DFT results

optB88-vdW predicts that Ti2PtAl3 (space group Cmmm) (remark: doubtful: it includes the strain energy of another functional's geometry) has an E_f of -0.68 eV atom⁻¹.
r²SCAN predicts that CuRuSi2 (space group P4/mmm) has a calculated E_gap of 0.00 eV.
PET-MAD-S 1.6+D3(BJ) (machine-learned potential) gives MgHg2ZnTe4 (space group R3m) (ordering with R3m symmetry, 40% of pairs unlike) a mean atomic volume of 32.6 Å³ per atom.
PBEsol predicts that Ba2CuAg3O4 (space group C2/m) has a mean atomic volume of 17.5 Å³ per atom.
PBEsol gives AgLaSe2 (space group R-3m) (remark: doubtful) a m_e* of 0.98 m0.
PET-OMat-S (machine-learned potential) gives Cs4NiO4 (space group C2/m) (remark: doubtful: it relaxed to a cell whose proportions differ from the given one's by over 8%; without LO-TO splitting) a highest optical phonon frequency at Γ of 546 cm⁻¹.
r²SCAN predicts that Ba4SbO6 (space group R-3c) has a mean atomic volume of 18.7 Å³ per atom.
HSE06 predicts that MgCd2Te3 (space group Cm) (Cm order) has a ρ_calc of 5.030 g/cm³, an avg. NN distance r_NN of 2.815 Å, a lattice parameter a of 7.997 Å, a lattice parameter b of 13.85 Å, a cell parameter along the c axis of 7.990 Å and a ∠(a, c) of the conventional cell of 109.5 °.
r2SCAN+rVV10 gives Al2B5N4As3 (space group Imm2) a calculated E_gap of 0.00 eV.
r²SCAN gives Sc5Ag4Al (space group P4/mmm) a stiffness matrix element C44 of 53.69 GPa, a Poisson's ratio (Voigt–Reuss–Hill average) of 0.313, a longitudinal sound velocity v_l (polycrystalline) of 4.890 km/s, a transverse sound velocity v_t of the polycrystalline aggregate of 2.552 km/s and a Debye temperature from elastic constants of 314.0 K.
r²SCAN gives Cu3PSSe3 (space group Cm) a direction-averaged hole mass m_h (harmonic mean) of 0.286 m0, a G_H of 31.60 GPa, a polycrystalline Young's modulus (Hill) of 83.17 GPa, a Poisson's ratio (Voigt–Reuss–Hill average) of 0.316 and a longitudinal sound velocity v_l (polycrystalline) of 4.750 km/s.
HSE06 predicts that Fe5Ni6Ge (space group C2/m) has a net magnetization of 1.66 Bohr magnetons per atom.